Simulation summary

Within RPA@r2SCAN, RhRuSr2O6 (space group R-3) is found to have a formation energy of -1.9 eV/atom.

Within PBEsol, In2AlAs3 (space group Cm) is found to have a formation energy of -0.3 eV/atom.

Ni2PdPt (space group R-3m) (ferromagnetic order) was studied in N12 (remark: doubtful: it includes the strain energy of another functional's geometry), where its formation energy equals 0.1 eV/atom.

Within r2SCAN, SnTi2N (space group P63/mmc) is found to have a formation energy of -1.2 eV/atom.

Hf2KCl6 (space group P-31m) was studied in PET-OMat-S (machine-learned potential), where its formation energy equals -1.7 eV/atom.

RhRbCs2O6 (space group Fm-3m) was studied in r2SCAN, where its formation energy equals -0.8 eV/atom.

Within PBEsol, RhCo6Pt (space group P-6m2) is found to have a formation energy of 0.0 eV/atom.

Tl2CaI4 (space group C2/m) was studied in LDA, where its formation energy equals -1.4 eV/atom.

Pt4Sc5Si (space group P4/mmm) was studied in HSE06 (remark: doubtful: it includes the strain energy of another functional's geometry), where its formation energy equals -1.2 eV/atom.

C4H7N3Te2 (space group P21/c) was studied in r2SCAN+D3(BJ), where its formation energy equals 0.1 eV/atom.

Within OFR2, Al5PtTi4 (space group P4/mmm) (remark: doubtful: it includes the strain energy of another functional's geometry) is found to have a formation energy of -0.5 eV/atom.

SnVTeS2Se (space group Cm) was studied in r2SCAN (remark: doubtful: it includes the strain energy of another functional's geometry), where its formation energy equals -0.5 eV/atom.